Calculated properties

Calculations on HgAlGaS4 (P2) (+1.5% shear strain between [010] and [100]) with DFT (PBEsol) yield an elastic strain energy of 0.509 meV per atom and a shear stress τ of 0.493 GPa.

With rigid-ion Morse (force field), we obtain for tetragonal barium metatitanate (P4mm) (biaxially strained by -0.75% in the (100) plane) (remark: doubtful) an elastic strain energy of 0.963 meV per atom and a ⟨σ_∥⟩ (tension positive) of -1.623 GPa.

With rev-vdW-DF2, we obtain for ordered MoSe0.5Te1.5 (P3m1) (+0.8% [0001] uniaxial strain) an elastic strain energy of 0.138 meV per atom and a σ (uniaxial, tension positive) of 0.351 GPa.

With PET-OMat-S (machine-learned potential), we obtain for zinc-blende aluminium nitride (-0.75% [111] uniaxial strain) an elastic strain energy of 0.783 meV per atom and a σ (uniaxial, tension positive) of -3.095 GPa.

With DFT (PBE), we obtain for the yttrium scandium aluminum nitride YSc2AlN4 (I-4m2) (uniaxially strained by +1.5% along [100], zero transverse strain) an elastic strain energy of 2.459 meV per atom and a σ (uniaxial, tension positive) of 4.539 GPa.

With r2SCAN+rVV10, we obtain for TiAsCl (P3m1) (biaxially strained by +3% in the (0001) plane) an elastic strain energy of 13.63 meV per atom and a ⟨σ_∥⟩ (tension positive) of 3.351 GPa.

Calculations on hcp copper (P63/mmc) (biaxially strained by +2% in the (0001) plane) with DFT (PBE) (remark: doubtful) yield an elastic strain energy of 7.948 meV per atom.

With DFT-LDA, we obtain for γ-gallium monoselenide (R3m) (biaxially strained by +3% in the (0001) plane) an elastic strain energy of 14.89 meV per atom and a ⟨σ_∥⟩ (tension positive) of 3.199 GPa.